Calculated properties

Crystal & Space group & Case & Theory & Volume [Å3/atom] \\
\hline
tetragonal ordered Sn0.5Ge0.5S2 & P-42c, no. 112 & - & DFT-LDA & 23.3 \\
orthorhombic ordered AlP0.25As0.75 & Amm2, no. 38 & at 6 GPa & LAK & 21.3 \\